DFT results

the gas-phase silylation Ni(CH2CHCH2)2 + SiH4 → Ni(CH2CHCH2)(SiH3) + CH3CHCH2 by ωB97M-V//ωB97X-D3(BJ) → κ_Eckart (highest TS, 100 °C) 1, κ_Eckart (highest TS, 200 °C) 1, κ_Eckart (highest TS, 300 °C) 1, κ_Eckart (highest TS, 400 °C) 1
insertion reaction GeCl4 + SiF2 → GeCl3SiClF2 in the gas phase by ωB97M-V//ωB97X-D3(BJ) → κ_Eckart (highest TS, 100 °C) 1, κ_Eckart (highest TS, 200 °C) 1, κ_Eckart (highest TS, 300 °C) 1, κ_Eckart (highest TS, 400 °C) 1
gas-phase ligand exchange Cu(Me-amd) + Si2H6 → CuH + CH3NC(CH3)N(CH3)SiH2SiH3, Me-amd: N,N'-dimethylacetamidinate by ωB97M-V//ωB97X-D3(BJ) → κ_Eckart (highest TS, 100 °C) 1, κ_Eckart (highest TS, 200 °C) 1, κ_Eckart (highest TS, 300 °C) 1, κ_Eckart (highest TS, 400 °C) 1
gas-phase reaction MoF6 + Si(NH2)(OSiH3)3 → Mo(NH2)F5 + SiF(OSiH3)3, second reactant: a molecular model of an amino group on oxide; surface modeled: silicon oxynitride by ωB97M-V//ωB97X-D3(BJ) → κ_Eckart (highest TS, 100 °C) 1, κ_Eckart (highest TS, 200 °C) 1, κ_Eckart (highest TS, 300 °C) 1, κ_Eckart (highest TS, 400 °C) 1
homogeneous gas reaction WOF4 + HCl → W(OH)ClF4 (addition route) by ωB97M-V//ωB97X-D3(BJ) → κ_Eckart (highest TS, 100 °C) 2.7, κ_Eckart (highest TS, 200 °C) 1.8, κ_Eckart (highest TS, 300 °C) 1.5, κ_Eckart (highest TS, 400 °C) 1.3
CuCl + SiH2I2 → CuI + SiH2ClI (gas-phase ligand exchange) by ωB97M-V//ωB97X-D3(BJ) → κ_Eckart (highest TS, 100 °C) 1, κ_Eckart (highest TS, 200 °C) 1, κ_Eckart (highest TS, 300 °C) 1, κ_Eckart (highest TS, 400 °C) 1
gas-phase oxidative addition CoCp(CO) + CH3CH2I → Co(C2H5)CpI(CO) by ωB97M-V//ωB97X-D3(BJ) → Eckart-barrier tunnelling transmission coefficient at 100 °C for the highest saddle point along the triplet reaction path 1.1, Eckart-barrier tunnelling transmission coefficient at 200 °C for the highest saddle point along the triplet reaction path 1.1, Eckart-barrier tunnelling transmission coefficient at 300 °C for the highest saddle point along the triplet reaction path 1, Eckart-barrier tunnelling transmission coefficient at 400 °C for the highest saddle point along the triplet reaction path 1
gas-phase silyl group transfer between MoCl4 and SiH4 producing Mo(SiH3)Cl3 and HCl by ωB97M-V//ωB97X-D3(BJ) → κ_Eckart (highest TS, 100 °C) 1.5, κ_Eckart (highest TS, 200 °C) 1.3, κ_Eckart (highest TS, 300 °C) 1.2, κ_Eckart (highest TS, 400 °C) 1.1
gas-phase protolytic ligand exchange between MoCl5 and HN(CH3)2 forming Mo(N(CH3)2)Cl4 and HCl by ωB97M-V//ωB97X-D3(BJ) → κ_Eckart (highest TS, 100 °C) 1.6, κ_Eckart (highest TS, 200 °C) 1.4, κ_Eckart (highest TS, 300 °C) 1.2, κ_Eckart (highest TS, 400 °C) 1.2
RuF5 + SiH2Cl2 → RuClF4 + SiH2ClF (gas-phase ligand exchange) by ωB97M-V//ωB97X-D3(BJ) → κ_Eckart (highest TS, 100 °C) 1, κ_Eckart (highest TS, 200 °C) 1, κ_Eckart (highest TS, 300 °C) 1, κ_Eckart (highest TS, 400 °C) 1
gas-phase oxidative addition Ru(C2H5)Cp(CO) + HCl → RuH(C2H5)CpCl(CO) by ωB97M-V//ωB97X-D3(BJ) → κ_Eckart (highest TS, 100 °C) 1.2, κ_Eckart (highest TS, 200 °C) 1.1, κ_Eckart (highest TS, 300 °C) 1.1, κ_Eckart (highest TS, 400 °C) 1.1
gas-phase abstraction Ir(EtCp)(chd) + OH → Ir(cyclo[CH2CHCHCHCHCH])(EtCp) + H2O, chd: 1,3-cyclohexadiene by ωB97M-V//ωB97X-D3(BJ) → κ_Eckart (highest TS, 100 °C) 1, κ_Eckart (highest TS, 200 °C) 1, κ_Eckart (highest TS, 300 °C) 1, κ_Eckart (highest TS, 400 °C) 1
gas-phase reaction CoCp(CO)2 + Si(NH2)4 → Co(NH2)(CO)2 + Si(NH2)3(cyclo[CHCHCHCHCH]), second reactant: a molecular model of an amino group; surface modeled: silicon nitride by ωB97M-V//ωB97X-D3(BJ) (remark: another of the model's groups binds in the highest saddle, which may lie too low) → Eckart-barrier tunnelling transmission coefficient at 100 °C for the highest saddle point along the triplet reaction path 1, Eckart-barrier tunnelling transmission coefficient at 200 °C for the highest saddle point along the triplet reaction path 1, Eckart-barrier tunnelling transmission coefficient at 300 °C for the highest saddle point along the triplet reaction path 1, Eckart-barrier tunnelling transmission coefficient at 400 °C for the highest saddle point along the triplet reaction path 1
SiH2Cl2 + AlI3 → SiHCl2I + AlHI2 (gas-phase ligand exchange) by ωB97M-V//ωB97X-D3(BJ) → κ_Eckart (highest TS, 100 °C) 1, κ_Eckart (highest TS, 200 °C) 1, κ_Eckart (highest TS, 300 °C) 1, κ_Eckart (highest TS, 400 °C) 1
gas-phase ligand exchange Ru(C2H5)Cp(CO)2 + SiH2Cl2 → RuHCp(CO)2 + SiHCl2CH2CH3 by ωB97M-V//ωB97X-D3(BJ) → κ_Eckart (highest TS, 100 °C) 1, κ_Eckart (highest TS, 200 °C) 1, κ_Eckart (highest TS, 300 °C) 1, κ_Eckart (highest TS, 400 °C) 1
the gas-phase silylation AlCl3 + Si2H6 → Al(SiH3)Cl2 + SiH3Cl by ωB97M-V//ωB97X-D3(BJ) → κ_Eckart (highest TS, 100 °C) 1.1, κ_Eckart (highest TS, 200 °C) 1, κ_Eckart (highest TS, 300 °C) 1, κ_Eckart (highest TS, 400 °C) 1
CrO2Cl2 + Zn(C2H5)2 → CrO2(C2H5)Cl + Zn(C2H5)Cl (gas-phase ligand exchange) by ωB97M-V//ωB97X-D3(BJ) → κ_Eckart (highest TS, 100 °C) 1, κ_Eckart (highest TS, 200 °C) 1, κ_Eckart (highest TS, 300 °C) 1, κ_Eckart (highest TS, 400 °C) 1
homogeneous gas reaction MoOCl4 + CH3OH → Mo(CH3O)(OH)Cl4 (addition route) by ωB97M-V//ωB97X-D3(BJ) (ωB97X-V for some structures) → κ_Eckart (highest TS, 100 °C) 3.2, κ_Eckart (highest TS, 200 °C) 2, κ_Eckart (highest TS, 300 °C) 1.6, κ_Eckart (highest TS, 400 °C) 1.4
the gas-phase reaction SiCl3(CH2CH2CH3) + Si(NH2)4 → SiCl2(NH2)(CH2CH2CH3) + SiCl(NH2)3, second reactant: a molecular model of an amino group; surface modeled: silicon nitride by ωB97M-V//ωB97X-D3(BJ) → κ_Eckart (highest TS, 100 °C) 1, κ_Eckart (highest TS, 200 °C) 1, κ_Eckart (highest TS, 300 °C) 1, κ_Eckart (highest TS, 400 °C) 1
the gas-phase reaction MoOF4 + cyclo[NHSiH2NHSiH2] → MoO(cyclo[NSiH2NHSiH2])F3 + HF, second reactant: a molecular model of a silazane ring of two Si; surface modeled: silicon nitride by ωB97M-V//ωB97X-D3(BJ) (ωB97X-V for some structures) → κ_Eckart (highest TS, 100 °C) 1, κ_Eckart (highest TS, 200 °C) 1, κ_Eckart (highest TS, 300 °C) 1, κ_Eckart (highest TS, 400 °C) 1
the gas-phase oxidative addition NiCl2 + NH3 → NiH(NH2)Cl2 by ωB97M-V//ωB97X-D3(BJ) (ωB97X-V for some structures) → Eckart κ(T) at T = 100 °C for the highest TS of the reaction on the singlet surface 1.1, Eckart κ(T) at T = 200 °C for the highest TS of the reaction on the singlet surface 1.1, Eckart κ(T) at T = 300 °C for the highest TS of the reaction on the singlet surface 1, Eckart κ(T) at T = 400 °C for the highest TS of the reaction on the singlet surface 1
TiI4 + Zn(C2H5)2 → Ti(C2H5)I3 + Zn(C2H5)I (gas-phase ligand exchange) by ωB97M-V//ωB97X-D3(BJ) → κ_Eckart (highest TS, 100 °C) 1, κ_Eckart (highest TS, 200 °C) 1, κ_Eckart (highest TS, 300 °C) 1, κ_Eckart (highest TS, 400 °C) 1
gas-phase reaction HfCl4 + SiH(OSiH3)3 → HfHCl3 + SiCl(OSiH3)3, second reactant: a molecular model of a hydride; surface modeled: silica by ωB97M-V//ωB97X-D3(BJ) (remark: another of the model's groups binds in the highest saddle, which may lie too low) → κ_Eckart (highest TS, 100 °C) 1, κ_Eckart (highest TS, 200 °C) 1, κ_Eckart (highest TS, 300 °C) 1, κ_Eckart (highest TS, 400 °C) 1
TiF4 + SiCl4 → TiClF3 + SiCl3F (gas-phase ligand exchange) by ωB97M-V//ωB97X-D3(BJ) → κ_Eckart (highest TS, 100 °C) 1, κ_Eckart (highest TS, 200 °C) 1, κ_Eckart (highest TS, 300 °C) 1, κ_Eckart (highest TS, 400 °C) 1
homogeneous gas reaction MoOF4 + N2H4 → Mo(NH2NH)(OH)F4 (addition route) by ωB97M-V//ωB97X-D3(BJ) → κ_Eckart (highest TS, 100 °C) 7.5, κ_Eckart (highest TS, 200 °C) 3.1, κ_Eckart (highest TS, 300 °C) 2.1, κ_Eckart (highest TS, 400 °C) 1.7
the gas-phase abstraction Ru(cymene)(tmm) + OH → Ru(cyclo[C(C(CH3)2)CHCHC(CH3)CHCH])(tmm) + H2O, cymene: p-cymene, tmm: trimethylenemethane by ωB97M-V//ωB97X-D3(BJ) → κ_Eckart (highest TS, 100 °C) 1, κ_Eckart (highest TS, 200 °C) 1, κ_Eckart (highest TS, 300 °C) 1, κ_Eckart (highest TS, 400 °C) 1
gas-phase abstraction Ir(MeCp)(chd) + O → Ir(cyclo[C(CH2)CHCHCHCH])(chd) + OH, chd: 1,3-cyclohexadiene by ωB97M-V//ωB97X-D3(BJ) → κ_Eckart (highest TS, 100 °C) 1.7, κ_Eckart (highest TS, 200 °C) 1.4, κ_Eckart (highest TS, 300 °C) 1.3, κ_Eckart (highest TS, 400 °C) 1.2
gas-phase ligand exchange Pt(CH3)2(cod) + BH3 → PtH(CH3)(cod) + BH2CH3, cod: 1,5-cyclooctadiene by ωB97M-V//ωB97X-D3(BJ) → κ_Eckart (highest TS, 100 °C) 1, κ_Eckart (highest TS, 200 °C) 1, κ_Eckart (highest TS, 300 °C) 1, κ_Eckart (highest TS, 400 °C) 1
gas-phase silyl group transfer between HfI4 and SiH4 producing Hf(SiH3)I3 and HI by ωB97M-V//ωB97X-D3(BJ) → κ_Eckart (highest TS, 100 °C) 1.2, κ_Eckart (highest TS, 200 °C) 1.1, κ_Eckart (highest TS, 300 °C) 1.1, κ_Eckart (highest TS, 400 °C) 1.1
gas-phase oxidative addition of HCl to Pt(PF3)3 to form PtHCl(PF3)3 by ωB97M-V//ωB97X-D3(BJ) → κ_Eckart (highest TS, 100 °C) 1.6, κ_Eckart (highest TS, 200 °C) 1.3, κ_Eckart (highest TS, 300 °C) 1.2, κ_Eckart (highest TS, 400 °C) 1.2
gas-phase oxidative addition of NH3 to IrCl(CO)2 to form IrH(NH2)Cl(CO)2 by ωB97M-V//ωB97X-D3(BJ) → κ_Eckart (highest TS, 100 °C) 2, κ_Eckart (highest TS, 200 °C) 1.5, κ_Eckart (highest TS, 300 °C) 1.4, κ_Eckart (highest TS, 400 °C) 1.2
gas-phase abstraction Ru(C2H5)Cp(CO)2 + H → Ru(CH3CH)Cp(CO)2 + H2 by ωB97M-V//ωB97X-D3(BJ) → κ_Eckart (highest TS, 100 °C) 2.6, κ_Eckart (highest TS, 200 °C) 1.9, κ_Eckart (highest TS, 300 °C) 1.5, κ_Eckart (highest TS, 400 °C) 1.4